When a V_Au^{0} center in AuAgCu2 (P4/mmm, no. 123) (32-atom cell, from the pure elements) is calculated with PBEsol, the ΔE_f is 1.6 eV.
When a Rh_Ag center in tetragonal silver indium disulfide (25% Rh) is calculated with LDA (remark: doubtful), the net magnetic moment of the simulation cell (spin only) is 0.374 Bohr magnetons and the maximum site-projected spin moment is 0.231 Bohr magnetons.
When a V_Pt^{0} center (next to 6 Se) in Sn2Pt2SSe7 (P1, no. 1) (36-atom cell) is calculated with HSE06, the calculated maximum gap around the Fermi energy is 1.012 eV and the calculated gap between the highest occupied and lowest unoccupied levels is 1.012 eV.
When Cu4In4SeS7 (Imm2, no. 44) is calculated with WC (remark: doubtful: it includes the strain energy of another functional's geometry), the excess enthalpy over a mechanical mixture of P-4m2 CuInS2 and P-4m2 CuInSe2 is 2.949 meV per atom.
When a Sn_Al center (site 1 of 2) in Al4Hf2ZrC6 (R-3m, no. 166) (1 in 16) is calculated with r2SCAN, the unit-cell parameter a is 3.328 Å, the c-axis length is 49.32 Å, the average bond length at the dopant site (4 nearest neighbors) is 2.175 Å and the change in average atomic volume is 1.061 %.
We ran B3PW91 on a P_O center (site 1 of 5) in monoclinic indium orthovanadate (C2/m, no. 12) (1 in 32) and found that its calculated maximum gap around the Fermi energy is 2.056 eV, its calculated gap between the highest occupied and lowest unoccupied levels is 1.769 eV, its net magnetic moment of the simulation cell (spin only) is 1 Bohr magnetons and its maximum site-projected spin moment is 0.317 Bohr magnetons.
When CsAgBr2 (P4/nmm, no. 129) is calculated with HSE06, the calculated VBM–CBM gap is 3.0 eV.
We ran MACE-MPA-0 (machine-learned potential) on Ta4AuSiC2 (P-6m2, no. 187) and found that its lowest zone-center optical phonon frequency (negative if imaginary) is 52.42 cm-1.
When a vanadium atom occupying a Ti lattice site (site 1 of 2) in hexagonal barium metatitanate (1 in 6) is calculated with DD-PBE0 (remark: doubtful: the cell's symmetry or starting geometry may have kept it from a lower structure), the calculated maximum gap around the Fermi energy is 2.060 eV and the calculated gap between the highest occupied and lowest unoccupied levels is 2.060 eV. In experiments on BaTiO3 (P4mm), the band gap is 3.3 eV (n-type).
We ran HSE06 on a Bi_Be center in zinc-blende beryllium monosulfide (F-43m, no. 216) (3.7% Bi) and found that its calculated maximum gap around the Fermi energy is 2.116 eV and its calculated gap between the highest occupied and lowest unoccupied levels is 0.000 eV. As measured, undoped BeS (F-43m) has a band gap of 5.5 eV.
When MgFeCr4O8 (Imm2, no. 44) is calculated with HSEsol, the maximum site-projected spin moment is 3.397 Bohr magnetons.
When the (0001) surface of Ag3Te (P63/mmc) (9.5 Å film) is calculated with HISS, the electron work function is 4.2 eV.
When a neutral Ru vacancy (4-fold site) in Nb3Ru5B2 (P4/mbm) (40-atom cell) is calculated with r²SCAN+rVV10, the D(E) averaged from about 0.4 eV below to about 0.4 eV above E_F is 0.281 states/eV per atom.
When the (100) surface of La5RuSe4 (I4/m, no. 87) (9.5 Å film) is calculated with PBEsol, the D(E) averaged from about 0.2 eV below to about 0.2 eV above E_F is 0.668 states/eV per atom.
When a S_F center in PtAgF6 (R-3, no. 148) (1 in 24) is calculated with r2SCAN, the D(E) averaged from about 0.4 eV below to about 0.4 eV above E_F is 0.606 states/eV per atom.
When an As_S center (site 3 of 3) in Y3NiAlS7 (P63, no. 173) (1 in 14) is calculated with HSE06, the calculated gap between the highest occupied and lowest unoccupied levels is 1.289 eV, the net magnetic moment of the simulation cell (spin only) is 3 Bohr magnetons and the maximum site-projected spin moment is 1.378 Bohr magnetons.